Simulation summary

Calculations on a dangling bond of C3≡Si• type near the SiO2/4H-SiC(11-20) interface (0.8 Å into the 4H-SiC from interface 1, total charge 0, reaction: Si-H + H2O → Si-OH + H2) with HSE06 + transition-state theory with a kT/h prefactor (remark: one path at one site in one model; more than one step, with one saddle converged; the reactants have a lower arrangement; not checked against measurements) yield a log10 of the zero-point-corrected forward rate per second (at 125 °C) of -5.2 and a log10 of the zero-point-corrected forward rate per second (at 400 °C) of 2.5.
With r2SCAN+rVV10 + transition-state theory with a kT/h prefactor, we obtain for a regular Si-Si bond near the interface of SiO2 on relaxed Si0.5Ge0.5(001) (0.7 Å into the Si0.5Ge0.5 from interface 2, total charge 0, reaction: Si-Si + H2 → Si-H + H-Si) (remark: one path at one site in one model; not checked against measurements) a log10 of the zero-point-corrected forward rate per second (at 125 °C) of -12.0, a log10 of the zero-point-corrected forward rate per second (at 400 °C) of -1.6, a log10 of the zero-point-corrected reverse rate per second (at 125 °C) of 0.2 and a log10 of the zero-point-corrected reverse rate per second (at 400 °C) of 5.6.
Calculations on V_O close to an interface of Si(001)/SiO2/La-doped HfO2 (4.8 Å into the amorphous HfO2 from interface 2, the first interface of SiO2 with HfO2, total charge 0, reaction: the O vacancy + H2 → 2 H on its cations) with r2SCAN+rVV10 + transition-state theory with a kT/h prefactor (remark: one path at one site in one model; the reactants have a lower arrangement; not checked against measurements) yield a log10 of the zero-point-corrected forward rate per second (at 125 °C) of 10.9 and a log10 of the zero-point-corrected forward rate per second (at 400 °C) of 11.9.